Calculated properties

| Crystal | Case | Method | Remark | Weight of the assigned motion in the band [%] |
|---|---|---|---|---|
| bare α-quartz SiO2(0001), closed by siloxane bridges | band of the torsion of CH3 bonded to N (one mode per cell) at the reacting site after the step Hf(NEtMe)4 → Hf(NEtMe)3* + NEtMe*, 1.4 nm² cell | r²SCAN+rVV10 | the product may have lower forms; less sure, as it couples to atoms that were held | 74 |